[r2SCAN] Ir5Ru in Cmmm, orthorhombic: net moment = 0.00 μB per atom
[r2SCAN] In2Fe3Mn4 in P-1, triclinic: net moment = 0.00 μB per atom